Computed values

MACE-MPA-0 (machine-learned potential) gives Al$_3$NPSb (P3m1) (ε_[11-20] = -1.5%, uniaxial) a strain energy per atom of 0.695 meV atom⁻¹ and a uniaxial stress (+ tensile, − compressive) of -0.773 GPa.